Simulation summary

LDA predicts that a stack of two identically oriented CdBr2 monolayers in the AbC BcA arrangement (stacking written from the bottom layer up, anion sites capitalized) (remark: not checked against measurements) has an energy relative to AbC AbC stacking of 1.90 meV per unit cell, an interlayer spacing between the facing atomic planes of 3.042 Å, an interlayer shear mode of rigid layers of 13.1 cm-1 and an interlayer breathing mode of rigid layers of 26.9 cm-1.